| Compound | Symmetry | Method | ΔE(VB1–VB2) [eV] |
|---|---|---|---|
| C6H10Ba2O12S2 | P21/m, monoclinic | r2SCAN+rVV10 | 0.00 |
| Sm3AgSiS7 | P63 | r²SCAN | 0.00 |
| Al2Ca5Si3O14 | C2/c, monoclinic | r²SCAN | 0.00 |
| CuCaSeF | P4/nmm, tetragonal | r²SCAN | 0.00 |
| AgSbTeO6 | P-31c, trigonal | r²SCAN | 0.00 |
| BaAs2P | C2/m | r2SCAN+rVV10 | 0.53 |
| YFrS4 | P4/nbm, tetragonal | r2SCAN+rVV10 | 0.76 |
| K4HI2Cl | P2/m | r2SCAN+rVV10 | 0.42 |